K4SiGeP4 (No. 23), +1% uniaxial deformation along [001]
functional: GGA-PBEsol
energy difference ΔE with respect to the unstrained lattice: 0.333 meV per atom
uniaxial stress σ (positive in tension): 0.388 GPa

CaSc2AlO (No. 123)
functional: HSE12s
calculated bandgap energy: 0.0 eV